{"formula": "Sc2In3 intermetallic", "sg": "P4/m", "xc": "PBEsol", "DOS near E_F (about ±0.2 eV) [states/eV per atom]": 0.717, "G_H [GPa]": 42.48, "Hill-averaged Young's modulus [GPa]": 106.2, "elastic modulus C11 [GPa]": 118.8, "elastic modulus C12 [GPa]": 41.40, "elastic modulus C13 [GPa]": 51.87}
{"formula": "MoPtPdNi", "sg": "P4mm", "xc": "HSE06", "DOS near E_F (about ±0.2 eV) [states/eV per atom]": 0.524, "average Fermi velocity [10⁵ m/s]": 6.175}
{"formula": "VMo5 intermetallic", "sg": "Cmmm", "case": "(100) facet, slab thickness = 8.8 Å", "xc": "vdW-DF3-opt2", "remark": "doubtful", "DOS near E_F (about ±0.2 eV) [states/eV per atom]": 0.840}
{"formula": "YPd2Au8", "case": "(100) film, about 7 Å thick (on the ordered crystal's own axes), with Ag for the outermost Au", "xc": "PBEsol", "remark": "doubtful", "DOS near E_F (about ±0.2 eV) [states/eV per atom]": 0.426}
{"formula": "W7Ni6 intermetallic", "sg": "R-3m", "case": "(10-11) facet, slab thickness = 12.2 Å", "xc": "vdW-DF-cx", "DOS near E_F (about ±0.2 eV) [states/eV per atom]": 1.015}
{"formula": "Pd2CuIn intermetallic", "sg": "I4/mmm", "case": "(100) facet, slab thickness = 10.1 Å", "xc": "r2SCAN", "remark": "doubtful", "DOS near E_F (about ±0.2 eV) [states/eV per atom]": 0.360}
{"formula": "MgNiSn2 intermetallic", "sg": "Cmmm", "case": "(100) facet, slab thickness = 6.9 Å", "xc": "GAM", "remark": "doubtful", "DOS near E_F (about ±0.2 eV) [states/eV per atom]": 0.644}
{"formula": "VO (vanadium monoxide)", "sg": "P4/nmm", "case": "(001) facet, slab thickness = 13.4 Å", "xc": "PBEsol+U", "DOS near E_F (about ±0.2 eV) [states/eV per atom]": 0.219, "spin polarisation near the Fermi level [%]": 71.99, "maximum site-projected spin moment [μ_B]": 2.360}